formula	space group	case	method	remark	result
Si$_{5}$C$_{3}$	R3m	uniaxial [0001] strain of -2%	MACE-MPA-0 (machine-learned potential)	-	lowest zone-center optical phonon frequency (negative if imaginary) 93.52 cm^-1
Nb$_{4}$Zr$_{3}$HfN$_{4}$	I4mm	-	r2SCAN meta-GGA	without LO-TO splitting	highest-frequency Γ mode without LO–TO splitting 550 cm^-1